{"formula": "amorphous oxide of In and Zn in the atomic ratio 5:1", "case": "O atom (bonded to 2 In and 2 Zn; 2.65 Å from the defect) at two interstitial H from a split H2 (charge 0; as one H on metal and a hydroxyl; the metals nearest to either H are In at 1.8 Å, Zn at 2.3 Å, Zn at 2.4 Å, In at 2.8 Å and In at 2.8 Å)", "xc": "LAK on r2SCAN geometries", "remark": "such values missed their lab check; a learned potential made the glass", "C_Q (e²qQ/h) of ¹⁷O [MHz]": -1.64}
{"formula": "fluorinated ZnO(10-10) (wurtzite) with F at 11.9 per nm²", "case": "surface O atom (bonded to 3 Zn; 2.7 Å below the adsorbate-free surface's top heavy atom) beside reacted GaMe3 (split into C2H6Ga (on F and O) and CH3 (on Zn)), surface coverage 0.75 nm⁻²", "xc": "HSE06 ΔSCF on r2SCAN+rVV10 geometries", "remark": "its lab check passed, but had no case like this; the surface is metastable, as it has a lower form; other products may be lower", "O 1s core-level binding energy (CLBE, from the surface's pre-adsorption vacuum level, aligned to one measured peak) [eV]": 536.15, "O 1s core-level shift with respect to the substrate line [eV]": -1.10}
{"formula": "parallel bilayer of GaSe-type AlS in AbbA BccB stacking", "case": "sites labeled bottom to top, uppercase for anions and lowercase for cations", "xc": "HSE06 on r2SCAN+rVV10 geometries", "remark": "not checked against measurements", "valence band edge vs. the vacuum level above the top surface (at 0.27 of the way along Γ→K) [eV]": -6.558, "contribution of layer 1 from the bottom to the valence band maximum [%]": 51, "contribution of layer 2 from the bottom to the valence band maximum [%]": 49, "vacuum-aligned CBM at M (top-side vacuum reference) [eV]": -3.993, "layer 1 character of the conduction-band minimum (bottom layer = 1) [%]": 40, "layer 2 character of the conduction-band minimum (bottom layer = 1) [%]": 60}
{"formula": "alpha-Al2O3", "sg": "R-3c, #167", "case": "interstitial Ni (Ni(i)), charge +1, spin 1/2, about Ci symmetry, nucleus: Al with 6 O at 1.84 to 2.01 Å and 1 Ni at 2.18 Å, 2.18 Å from the atom with the most spin, mean of 2 alike", "xc": "hybrid DFT (HSE06)", "remark": "the isotropic part lacks core polarization", "principal ²⁷Al hyperfine coupling of smallest magnitude [MHz]": -13.9, "intermediate-magnitude principal component of A(²⁷Al) [MHz]": -16.5, "principal ²⁷Al hyperfine coupling of largest magnitude [MHz]": -16.7}
{"formula": "hydrogen loss from adsorbed SiH2CH3 (SiH2CH3* → SiHCH3* + H*) on the Ni/Si-terminated NiSi(010) slab with bulk axes b < a < c", "xc": "rev-vdW-DF2", "remark": "this method missed its lab check; a bond is so stretched that an adsorbate may be little more than its pieces; the path may not begin at the reactant's pose; no saddle, as the path falls straight to the products", "forward barrier on the proposed reaction coordinate, measured from the adsorbed reactant [eV]": 0.08}
{"formula": "diamond cubic Si", "sg": "Fd-3m, #227", "case": "complex of Au at a substitutional site and N at a substitutional site (Au(Si)–N(Si)), spin-polarized, total moment 2 μB at charge state 0 and 1 μB at charge state -1", "xc": "r2SCAN + one-dimensional multiphonon theory with HSE06 coupling", "remark": "the spin is unsure; from an extrapolated curve; other routes probably dominate; such values missed their lab check badly, and real capture can be far faster", "hole capture cross-section σ_p at room temperature via direct multiphonon emission, defect charge q = -1 before capture [cm²]": 1.4e-17}
{"formula": "low quartz (SiO2)", "case": "complex of substitutional P on the Si site and substitutional Sn on the Si site (P(Si)–Sn(Si)), total magnetic moment 1 μB for q = 0 and 0 μB for q = -1, metastable configuration at q = 0", "xc": "HISS", "remark": "one vibration describes it poorly; such values missed their lab check", "S (q = 0, from the q = -1 geometry)": 57, "effective vibrational quantum ħΩ at charge 0 along the generalized coordinate Q between charge states 0 and -1 [meV]": 27, "S (q = -1, from the q = 0 geometry)": 66, "effective vibrational quantum ħΩ at charge -1 along the generalized coordinate Q between charge states 0 and -1 [meV]": 25, "photoluminescence linewidth at 0 K for recombination of a conduction-band electron with the defect in charge state 0 [eV]": 0.54, "free-to-bound emission linewidth at 0 K (hole capture in charge state -1) [eV]": 0.53}
{"formula": "Ia-3 In2O3 with 4.8×10²⁰ Tl atoms/cm³ occupying 1.56% of the In positions", "case": "dopants: neutral and periodic, site neighbors: 6 O, lattice: undoped r2SCAN, site symmetry: 2, SOC: off", "xc": "DFT (r2SCAN)", "remark": "not checked against measurements; another form is close in energy, and other methods may prefer it", "electron–dopant scattering potential (rms matrix element × cell volume) for states 0.54 Å⁻¹ apart and 0.99 eV from the band edge [eV Å³]": 93}